Computed values

bismuth indium sulfide BiInS<sub>2</sub> (C2/m) by r2SCAN+rVV10 => absorptive part of the interband relative permittivity at 0.5 eV 0.32, absorptive part of the interband relative permittivity at 0.75 eV 1.4, absorptive part of the interband relative permittivity at 1 eV 2.3, absorptive part of the interband relative permittivity at 1.25 eV 1.7, absorptive part of the interband relative permittivity at 1.5 eV 3.0, absorptive part of the interband relative permittivity at 2 eV 5.5